compound & method & shortest distance to an Nb atom at the bottom of the step [Å] & q_Bader at the step foot [e] & magnitude of the Hirshfeld-partitioned spin moment at the step foot [Bohr magnetons] \\
\hline
lone Zn adatom at a step of Nb(110) whose edge runs along a close-packed row & PBEsol & 2.59 & -0.35 & 0.00 \\